DFT results

| compound | functional | nearest surface Ru distance from adsorbate C [Å] | nearest surface Ru distance from adsorbate N [Å] | internal C-H bond length of the adsorbate [Å] | internal C-N bond length of the adsorbate [Å] |
|---|---|---|---|---|---|
| CH2N adsorbed on Ru(10-11) | rev-vdW-DF2 | 2.24 | 2.01 | 1.09 | 1.36 |